formula	space group	theory	DOS within ~0.2 eV of EF [states/eV per atom]
Nb4V2C3	P31m	mBEEF	0.413